DFT-HSE06 gives ZnLiKSe2 (I-4m2) a computed band gap of 2.88 eV.